DFT results

* In2HgCu2S5 (Cm): r2SCAN+rVV10 crystal elongation from the Wulff construction 1.08, equilibrium morphology flatness 1.147, ⟨γ⟩_Wulff 0.62 J m⁻², ΔE_f (5 nm particle) -0.431 eV per atom, sphericity of the equilibrium crystal shape 0.93
* Hf5Sc5Si6 (Amm2): DFT-r2SCAN crystal elongation from the Wulff construction 1.03, equilibrium morphology flatness 1.078, percentage of total facet area from the dominant form in the equilibrium morphology 31 %, ⟨γ⟩_Wulff 1.78 J m⁻², ΔE_f (5 nm particle) -0.497 eV per atom, sphericity of the equilibrium crystal shape 0.95
* CaCu4Al8 (I4/mmm): r2SCAN+rVV10 crystal elongation from the Wulff construction 1.06, equilibrium morphology flatness 1, percentage of total facet area from the dominant form in the equilibrium morphology 31 %, ⟨γ⟩_Wulff 1.381 J m⁻², ΔE_f (5 nm particle) -0.124 eV per atom, sphericity of the equilibrium crystal shape 0.96
* Ti7TaC8 (Fm-3m): DFT-r2SCAN crystal elongation from the Wulff construction 1, equilibrium morphology flatness 1, ⟨γ⟩_Wulff 1.755 J m⁻², ΔE_f (5 nm particle) -0.812 eV per atom
* Ge3Si (P-4m2): r2SCAN+rVV10 crystal elongation from the Wulff construction 1, equilibrium morphology flatness 1.02, ⟨γ⟩_Wulff 1.35 J m⁻², ΔE_f (5 nm particle) 0.236 eV per atom, sphericity of the equilibrium crystal shape 0.97, proportion of the equilibrium crystal habit covered by {001} faces 0.0 %
* SrBa3O4 (Pm-3m): DFT-r2SCAN crystal elongation from the Wulff construction 1, equilibrium morphology flatness 1, percentage of total facet area from the dominant form in the equilibrium morphology 100 %, ⟨γ⟩_Wulff 0.41 J m⁻², ΔE_f (5 nm particle) -2.700 eV per atom, sphericity of the equilibrium crystal shape 0.806
* Al3BeIr4 (P4/mmm): DFT-r2SCAN crystal elongation from the Wulff construction 1.02, equilibrium morphology flatness 1, ⟨γ⟩_Wulff 2.468 J m⁻², ΔE_f (5 nm particle) -0.707 eV per atom, sphericity of the equilibrium crystal shape 0.92
* VTiCrTe4 (Cm): DFT-r2SCAN crystal elongation from the Wulff construction 1.033, equilibrium morphology flatness 1.56, percentage of total facet area from the dominant form in the equilibrium morphology 43 %, ⟨γ⟩_Wulff 0.43 J m⁻², ΔE_f (5 nm particle) -0.551 eV per atom, sphericity of the equilibrium crystal shape 0.85
* HfSc4N4 (R-3m): DFT-r2SCAN crystal elongation from the Wulff construction 1, equilibrium morphology flatness 1.12, percentage of total facet area from the dominant form in the equilibrium morphology 81 %, ⟨γ⟩_Wulff 1.445 J m⁻², ΔE_f (5 nm particle) -1.741 eV per atom
* Y2O4 (C2/m): DFT-r2SCAN crystal elongation from the Wulff construction 1.14, equilibrium morphology flatness 1.001, percentage of total facet area from the dominant form in the equilibrium morphology 58 %, ⟨γ⟩_Wulff 1.02 J m⁻², ΔE_f (5 nm particle) -3.113 eV per atom, sphericity of the equilibrium crystal shape 0.84
* orthorhombic NiYO3 perovskite: DFT-r2SCAN crystal elongation from the Wulff construction 1.04, equilibrium morphology flatness 1.002, ⟨γ⟩_Wulff 1.49 J m⁻², ΔE_f (5 nm particle) -2.397 eV per atom, sphericity of the equilibrium crystal shape 0.93
* InPdSb (P42/mmc): r2SCAN+rVV10 crystal elongation from the Wulff construction 1.11, equilibrium morphology flatness 1, percentage of total facet area from the dominant form in the equilibrium morphology 37 %, ⟨γ⟩_Wulff 0.815 J m⁻², ΔE_f (5 nm particle) -0.248 eV per atom, sphericity of the equilibrium crystal shape 0.96
* BiIn2As (I-42d): r2SCAN+rVV10 crystal elongation from the Wulff construction 1, equilibrium morphology flatness 1.003, percentage of total facet area from the dominant form in the equilibrium morphology 60 %, ⟨γ⟩_Wulff 0.54 J m⁻², ΔE_f (5 nm particle) -0.037 eV per atom, sphericity of the equilibrium crystal shape 0.92
* scheelite-type MoSrO4: DFT-r2SCAN crystal elongation from the Wulff construction 1, equilibrium morphology flatness 1.18, percentage of total facet area from the dominant form in the equilibrium morphology 48 %, ⟨γ⟩_Wulff 0.60 J m⁻², ΔE_f (5 nm particle) -2.701 eV per atom, sphericity of the equilibrium crystal shape 0.93
* Fe2LaGe2 (I4/mmm): DFT-r2SCAN crystal elongation from the Wulff construction 1, equilibrium morphology flatness 1.22, percentage of total facet area from the dominant form in the equilibrium morphology 47 %, ⟨γ⟩_Wulff 1.16 J m⁻², ΔE_f (5 nm particle) -0.270 eV per atom, sphericity of the equilibrium crystal shape 0.94
* Sc5Se4S (I4/m): DFT-r2SCAN crystal elongation from the Wulff construction 1, equilibrium morphology flatness 1.01, percentage of total facet area from the dominant form in the equilibrium morphology 66 %, ⟨γ⟩_Wulff 0.53 J m⁻², ΔE_f (5 nm particle) -1.774 eV per atom, sphericity of the equilibrium crystal shape 0.81